low-density amorphous InGaZnO4 (5.24 g/cm³), O atom (bonded to 2 In, 1 Ga and 1 Zn; 3.07 Å from the defect) at an O vacancy holding two H (charge +2; as one H on metal and a hydroxyl; the missing O was bonded to 2 In and 2 Zn; nearest metals In at 2.0 Å, In at 2.2 Å, Zn at 2.2 Å, Zn at 2.3 Å and Ga at 3.4 Å) | r²SCAN (remark: not checked against measurements; a learned potential made the glass; without the cell's charged background, about 0.2 eV higher per unit of positive charge; with the core hole its sign may differ) | O 1s binding energy shift in the initial-state approximation, relative to the O mean in the pristine film: 0.23 eV | initial-state O 1s core-level binding energy shift relative to the same atom in the defect-free structure: 0.14 eV
P-doped stepped Ru(10-15) (one dopant atom on the Ru site 2.3 Å below the surface) | rev-vdW-DF2 | vertical offset of P above the highest atoms of the clean substrate: -2.39 Å | displacement Δr of P from its nominal lattice site: 0.13 Å | nearest-neighbor P–Ru distance: 2.43 Å | net charge on phosphorus (Bader partitioning): -0.12 e | maximum host-atom displacement Δr_max: 0.22 Å
OH/Co(0001), 0.85 nm² cell | r2SCAN+rVV10//rev-vdW-DF2 (remark: not checked against measurements; at best metastable in rev-vdW-DF2) | average formation energy per adsorbate with respect to H2O and H2 gases, 11.8 adsorbates/nm²: -0.52 eV | average formation energy per adsorbate with respect to H2O and H2 gases, 14.1 adsorbates/nm²: -0.43 eV
Cu (Fm-3m, no. 225), Re on Cu's site at the 1/2⟨110⟩ 60° dislocation, Burgers vector 1/2⟨110⟩, line along ⟨110⟩, glide plane (111), one defect per 7.6 Å of line | GGA-PBEsol (remark: the same calculation in r2SCAN missed its lab check) | defect–dislocation binding energy, positive for attraction: 0.09 eV
monoclinic HfO2 (P21/c), interstitial Fe | HSE (remark: a lower state may be missing; less sure for a partly filled d or f shell; the host's gap may be too narrow; this method missed its lab check) | (-1/0) CTL above the VBM: 5.09 eV | (-1/0) CTL below the CBM: 0.59 eV
clean TiN(100), bis(cyclopentadienyl)ruthenium adsorbed on a full inhibitor layer of acetic acid (bound by AcOH → C2H3O2* + ½ H2; 5.6 per nm²), 1.78 nm² cell | r2SCAN+rVV10 (remark: not checked against measurements) | E_ads of the molecule (negative = bound): -0.55 eV
CH3O on Mo(321) | rev-vdW-DF2 (remark: this method missed its lab check) | ΔE_f (vs. CH4(g), H2O(g), H2(g)): -0.82 eV
C15 CaPt2 (Fd-3m, no. 227), r2SCAN structure | HSE | ρ₀λ product (constant mean free path approximation): 11.1 ×10⁻¹⁶ Ω m²
pair of neutral Ru and Ir atoms in vacuum, lowest electronic state found, classical scattering by the repulsive part of the potential, by centre-of-mass energy | scalar-relativistic PBE0 (remark: not checked against measurements) | momentum transfer cross-section σ_mt at a collision energy of 100 eV: 4.81 Å² | momentum transfer cross-section σ_mt at a collision energy of 300 eV: 3.31 Å² | momentum transfer cross-section σ_mt at a collision energy of 1000 eV: 2.00 Å² | momentum transfer cross-section σ_mt at a collision energy of 3000 eV: 1.13 Å²
atomic Co adsorbed on Si-terminated CoSi2(111) precovered with 16.1 Si per nm², 1.12 nm² cell | RPBE//rev-vdW-DF2 (remark: the same calculation in rev-vdW-DF2 missed its lab check on clean surfaces) | E_f vs. bulk Co: 0.37 eV | ΔΔE_ads vs. clean surface (positive = weaker binding): 0.75 eV
pseudomorphically strained Rh thin film on an adsorbate-free TiC(100) substrate | r2SCAN+rVV10 | equibiaxial mismatch strain ε_xx = ε_yy relative to the film's own fcc (100) (tensile > 0): 14.1 % | biaxial strain ε vs. bcc (100) at equal volume per atom (tensile > 0): 1.6 %
Si-terminated C54-TiSi2(111) slab with one Ta-for-Si substitution in its top atomic layer, axes a < b < c | rev-vdW-DF2 (remark: the clean surface is partly reconstructed) | vertical offset of Ta above the highest atoms of the clean substrate: 0.08 Å | displacement Δr of Ta from its nominal lattice site: 0.29 Å | nearest-neighbor Ta–Si distance: 2.48 Å | nearest-neighbor Ta–Ti distance: 2.57 Å | net charge on tantalum (Bader partitioning): 0.04 e | maximum host-atom displacement Δr_max: 0.21 Å
the aqueous cleavage of the Si-N bond of Si(NH2)F2-NH2 (a cluster model of silicon nitride) by HF, 3 further explicit waters, etchant at 1 mol/L, associative path | LC-ωPBE-D3(BJ)/SMD//B3LYP-D4 (remark: this method missed its lab check; ωB97M-V's Si-N barriers are far below those from measured etch rates) | free energy of activation ΔG_act (25 °C, max. rise from reactants or any prior minimum): 58.3 kJ/mol | per-bond log10 TST rate (rate in s⁻¹) for 1 M etchant at T = 25 °C: 2.6
amorphous In-Ga-Zn oxide (In:Ga:Zn = 1:3:6), nearest metal to an H on metal at an O vacancy holding one H (charge +1) | r²SCAN (remark: such values missed their lab check; a learned potential made the glass; some sites include a lasting rearrangement of the glass) | gallium-71 quadrupolar coupling magnitude C_Q averaged across 8 sites where the atom is gallium: 17.1 MHz | ⁷¹Ga QCC magnitude (C_Q), min. of 8 sites where the metal is Ga: 7.7 MHz | max abs(C_Q) of ⁷¹Ga for 8 sites with Ga as that atom: 28.3 MHz | 1σ width of the distribution of ⁷¹Ga quadrupolar coupling magnitudes C_Q over 8 sites where that atom is gallium: 8.1 MHz
wurtzite-type GaN with gadolinium substituted on 41.7% of the cation sites, stress-free, one quasi-random Ga28Gd20N48 cell, lowest unconstrained path found for polarization reversal in 48 formula units | r2SCAN+rVV10 (remark: 4f levels left out) | cell volume per cation at the saddle point: 28.58 Å^3 | axial ratio c/a at the transition state: 1.541 | theoretical E_g (at the transition state): 1.8 eV
amorphous In-Zn-O with In:Zn = 1:3, In atom (with a share of the trapped electrons; neighbours O at 2.20, 2.21, 2.23, 2.26 and 2.39 Å; nearest metal Zn at 2.88 Å; 1.75 Å from the defect) at an O vacancy (charge 0; the missing O was bonded to 2 In and 2 Zn; nearest metals In at 1.7 Å, Zn at 2.3 Å, In at 2.5 Å, Zn at 2.6 Å and Zn at 3.1 Å) | LAK on r2SCAN geometries (remark: such values missed their lab check, which had only other elements; a learned potential made the glass; it may ionize in a larger cell; includes a lasting rearrangement of the glass) | ¹¹⁵In quadrupolar coupling constant C_Q: 189 MHz | EFG tensor asymmetry: 0.74